We ran hybrid DFT (HSE06) on hydrogen interstitial in low-density a-InGaZnO₄ with a density of 5.53 g cm⁻³ (168-atom cell, configuration 8, Fermi energy at the conduction band edge, ½H₂ reference) (remark: a learned potential made the glass; not checked against measurements) and found that its formation energy of the most favorable site in the +1 charge state is -1.03 eV and its minimum E_form over sites (q = -1, non-hydride structures omitted at q = -1) is 0.42 eV.
When interstitial H in a non-crystalline In-Ga-Zn mixed oxide (In:Ga:Zn = 4:1:1 by moles of metal) (174-atom cell, configuration 7, Fermi energy at the conduction band edge, ½H₂ reference) is calculated with hybrid DFT (HSE06) (remark: a learned potential made the glass; not checked against measurements; includes a lasting rearrangement of the glass), the formation energy at the energetically preferred site for a hydroxyl beside a pair of trapped electrons, net charge -1 is 0.34 eV.